Simulation summary

Calculations on ScPd4Cd3 (I4/mmm) with DFT (r2SCAN) yield a calculated band gap of 0.00 eV. With DFT (r2SCAN), we obtain for Er2Pt2O7 (Fd-3m) (remark: 4f levels left out) a calculated band gap of 1.91 eV. With hybrid DFT (HSE06), we obtain for MgZnPN3 (Cc) a calculated band gap of 4.69 eV. With r²SCAN+rVV10, we obtain for chalcopyrite In0.5Ga0.5P (I-42d, No. 122) a calculated band gap of 1.61 eV. As measured, In0.5Ga0.5P (phase not stated) has a band gap of 1.8 eV. Calculations on CsRbTe (F-43m, No. 216) with r²SCAN+rVV10 yield a calculated band gap of 2.11 eV. Calculations on K3Ni5ZnAs6 (Imm2) with r²SCAN+rVV10 yield a calculated band gap of 0.00 eV. With hybrid DFT (HSE06), we obtain for Mg2TlSn2As5 (C222, No. 21) a calculated band gap of 0.70 eV. Calculations on Pb4O7 (R-3, No. 148) with hybrid DFT (HSE06) yield a calculated band gap of 1.92 eV.